Computed values

crystal; space group; functional; result
CsK(ClO4)2; P4; HSE06; magnetization M 0.0 μ_B/atom
NaTlI2; I4/mcm; r²SCAN+rVV10; "ρ 5.65 g cm⁻³; energy relative to competing phases 48 meV/atom; cohesive energy (E_coh) 2.65 eV per atom"
Mn7Pd9; I4/mmm; r2SCAN; "ρ 9.43 g cm⁻³; energy relative to competing phases -9 meV/atom; cohesive energy (E_coh) 4.24 eV per atom; N(EF) 0.25 per eV per atom"
NaLi2BN2; P-421m; r2SCAN; volume per atom 11 Å^3/atom
Sc2BPS6; P-3; r²SCAN+rVV10; "ρ 2.68 g cm⁻³; cohesive energy (E_coh) 4.97 eV per atom"
LiBeSb; P63mc; a learned potential, harmonic, on a structure that the potential relaxed and DFT didn't; "lowest Γ-point optical phonon frequency from a machine-learned potential (negative if imaginary) 97 cm⁻¹; ML-potential frequency of the top Gamma-point phonon excluding the LO shift 470 cm⁻¹; MLIP-predicted frequency of the softest cell-doubling mode (negative for an unstable mode) 70 cm⁻¹; largest imaginary phonon frequency from a machine-learning potential (given as negative, 0 if none) 0 cm⁻¹; upper limit of the phonon spectrum predicted by an ML potential 518 cm⁻¹; ⟨ωph⟩ (ML potential) 274 cm⁻¹"
Sr2NbMoO6; P4/mbm; r²SCAN+rVV10; magnetization M 0.0 μ_B/atom
Mn3Hf2N4; P3m1; a learned potential, which relaxed it where DFT didn't; "volume V from ML-potential-only geometry optimization 12.59 Å^3/atom; MLIP formation energy of the MLIP-relaxed structure -1.031 eV per atom; MLIP E_hull (MLIP-relaxed structure) 47 meV/atom"